[DFT (PBE)] Ti5C2N3 [#71], (010) face, thickness t = 8.5 Å: average nearest-neighbor distance = 2.062 Å, film thickness (nucleus to nucleus) = 6.545 Å, shortest nearest-neighbor distance = 1.948 Å
[DFT-LDA] SnMg3, thin film exposing the (0001) face, ca. 10 Å thick, outermost magnesium exchanged for cadmium: average nearest-neighbor distance = 3.066 Å, vertical distance between the top and bottom atoms = 7.722 Å, distance from a substituted site to the nearest host atom in the film = 3.098 Å
[DFT (PBE)] barium disulfide (BaS2) [#65], (100) face, thickness t = 4.3 Å: average nearest-neighbor distance = 2.411 Å, film thickness (nucleus to nucleus) = 2.028 Å, shortest nearest-neighbor distance = 2.149 Å
[DFT (PBEsol)] Tl3Br2I [P-6m2], (11-20) surface, 6.8 Å film: average nearest-neighbor distance = 3.121 Å, film thickness (nucleus to nucleus) = 4.550 Å, shortest nearest-neighbor distance = 2.970 Å
[DFT (PBEsol)] barium monosilicide (BaSi) [#63], (100) face, thickness t = 7.4 Å: average nearest-neighbor distance = 2.872 Å, film thickness (nucleus to nucleus) = 4.784 Å, shortest nearest-neighbor distance = 2.410 Å
[DFT (PBE)] titanium(IV) oxide(B), (110) face, thickness t = 7.2 Å: average nearest-neighbor distance = 1.822 Å, film thickness (nucleus to nucleus) = 6.318 Å, shortest nearest-neighbor distance = 1.756 Å
[DFT (PBEsol)] Al2GaEuAs [#156], (11-20) face, thickness t = 8.5 Å: average nearest-neighbor distance = 2.617 Å, film thickness (nucleus to nucleus) = 6.936 Å, shortest nearest-neighbor distance = 2.490 Å
[DFT (PBE)] SnPb2SSe2 [#156], (11-20) face, thickness t = 8.6 Å: average nearest-neighbor distance = 2.773 Å, film thickness (nucleus to nucleus) = 6.583 Å, shortest nearest-neighbor distance = 2.632 Å
[DFT (PBE)] ZnMg2 [#15], (110) face, thickness t = 8.6 Å: average nearest-neighbor distance = 2.882 Å, film thickness (nucleus to nucleus) = 7.697 Å, shortest nearest-neighbor distance = 2.806 Å
[DFT (PBE)] M-yttrium orthotantalate [#15], (010) face, thickness t = 5.5 Å: average nearest-neighbor distance = 1.923 Å, film thickness (nucleus to nucleus) = 4.724 Å, shortest nearest-neighbor distance = 1.866 Å
[DFT (PBEsol)] HfMoAs4 [Cm], (010) surface, 10.1 Å film: average nearest-neighbor distance = 2.551 Å, film thickness (nucleus to nucleus) = 8.626 Å, shortest nearest-neighbor distance = 2.448 Å
[PBE+D3(BJ)] TaSnS4 [P2/m], sheet, 1 layer: average nearest-neighbor distance = 2.494 Å, vertical distance between the top and bottom atoms = 2.904 Å, unit cell dimension a = 3.506 Å, cell parameter along the b axis = 6.464 Å
[DFT-LDA] NiCoTiSi6 [#107], (100) face, thickness t = 7.2 Å: average nearest-neighbor distance = 2.311 Å, film thickness (nucleus to nucleus) = 5.658 Å, shortest nearest-neighbor distance = 2.201 Å
[DFT (PBEsol)] NiZnSn2 [P-3m1], (10-10) surface, 10.8 Å film: average nearest-neighbor distance = 2.527 Å, film thickness (nucleus to nucleus) = 9.280 Å, shortest nearest-neighbor distance = 2.489 Å
[DFT (PBE)] ordered RuGe0.5Si0.5 [#4], (001) face, thickness t = 14.5 Å: average nearest-neighbor distance = 2.415 Å, film thickness (nucleus to nucleus) = 13.57 Å, shortest nearest-neighbor distance = 2.335 Å
[PBE+D3(BJ)] MoSSe [#8], two-dimensional crystal, 1L: average nearest-neighbor distance = 2.442 Å, vertical distance between the top and bottom atoms = 3.385 Å, unit cell dimension a = 3.217 Å, cell parameter along the b axis = 5.565 Å
[DFT (PBE)] NbN, (11-20) film, about 8 Å thick, with Ta for the outermost Nb: average nearest-neighbor distance = 2.107 Å, vertical distance between the top and bottom atoms = 5.959 Å, distance from a substituted site to the nearest host atom in the film = 2.021 Å
[DFT (PBE)] GaAg2Li [#225], (110) face, thickness t = 9.0 Å: average nearest-neighbor distance = 2.721 Å, film thickness (nucleus to nucleus) = 7.134 Å, shortest nearest-neighbor distance = 2.695 Å
[DFT (PBE)] TaTlS3 [#62], (010) face, thickness t = 7.1 Å: average nearest-neighbor distance = 2.417 Å, film thickness (nucleus to nucleus) = 6.696 Å, shortest nearest-neighbor distance = 2.238 Å
[rev-vdW-DF2] Bi2MnS2Te2 [#160], two-dimensional crystal, 2-layer-thick film: average nearest-neighbor distance = 2.817 Å, vertical distance between the top and bottom atoms = 23.39 Å, average layer-to-layer distance = 13.12 Å
[DFT (PBE)] akimotoite (MgSiO3) [R-3], (0001) surface, 18.3 Å film: average nearest-neighbor distance = 1.826 Å, film thickness (nucleus to nucleus) = 16.58 Å, shortest nearest-neighbor distance = 1.760 Å
[DFT (PBE)] CoIrGeSi [#4], (100) face, thickness t = 13.9 Å: average nearest-neighbor distance = 2.344 Å, film thickness (nucleus to nucleus) = 13.14 Å, shortest nearest-neighbor distance = 2.276 Å
[DFT (PBEsol)] MoGeSi [#12], (110) face, thickness t = 9.0 Å: average nearest-neighbor distance = 2.554 Å, film thickness (nucleus to nucleus) = 7.929 Å, shortest nearest-neighbor distance = 2.510 Å
[PBE+D3(BJ)] rhombohedral tungsten(IV) sulfide, two-dimensional crystal, 3-layer-thick film: average nearest-neighbor distance = 2.409 Å, vertical distance between the top and bottom atoms = 15.27 Å, average layer-to-layer distance = 6.060 Å
[DFT (PBEsol)] Al4Ni3 [#12], (001) face, thickness t = 9.0 Å: average nearest-neighbor distance = 2.375 Å, film thickness (nucleus to nucleus) = 7.391 Å, shortest nearest-neighbor distance = 2.340 Å
[DFT (PBEsol)] ordered Mg0.5Cd0.5S0.5Te0.5 [#160], (11-20) face, thickness t = 6.5 Å: average nearest-neighbor distance = 2.504 Å, film thickness (nucleus to nucleus) = 4.960 Å, shortest nearest-neighbor distance = 2.369 Å
[DFT (PBE)] Ru2NbTi [#123], (110) face, thickness t = 6.6 Å: average nearest-neighbor distance = 2.653 Å, film thickness (nucleus to nucleus) = 4.562 Å, shortest nearest-neighbor distance = 2.598 Å
[DFT (PBEsol)] ordered NiGe0.5Si0.5 [#11], (010) face, thickness t = 5.0 Å: average nearest-neighbor distance = 2.260 Å, film thickness (nucleus to nucleus) = 3.400 Å, shortest nearest-neighbor distance = 2.231 Å
[DFT (PBE)] Na4SbVAs4 [#23], (010) face, thickness t = 10.5 Å: average nearest-neighbor distance = 2.642 Å, film thickness (nucleus to nucleus) = 10.18 Å, shortest nearest-neighbor distance = 2.309 Å
[DFT (PBEsol)] B2 MnNi, (110) face, thickness t = 6.1 Å: average nearest-neighbor distance = 2.433 Å, film thickness (nucleus to nucleus) = 4.144 Å, shortest nearest-neighbor distance = 2.378 Å
[DFT-LDA] Sn2Au [#225], (111) face, thickness t = 11.5 Å: average nearest-neighbor distance = 2.838 Å, film thickness (nucleus to nucleus) = 9.405 Å, shortest nearest-neighbor distance = 2.817 Å
[DFT (PBEsol)] alpha-quartz germanium(IV) oxide [#152], (0001) face, thickness t = 5.7 Å: average nearest-neighbor distance = 1.701 Å, film thickness (nucleus to nucleus) = 4.824 Å, shortest nearest-neighbor distance = 1.632 Å